1. gaseous BCl2(iPr-amd), name: dichloro(N,N'-diisopropylacetamidinato)borane: binary-encounter-Bethe (BEB) theory on G0W0 levels//ωB97X-D3(BJ) (remark: this method missed its lab check) peak total electron-impact ionization cross section 35.5 Å²
2. gaseous SiMe2(CF3), name: dimethyl(trifluoromethyl)silicon: binary-encounter-Bethe (BEB) theory on G0W0 levels//ωB97X-D3(BJ) (remark: this method missed its lab check) peak total electron-impact ionization cross section 14.1 Å²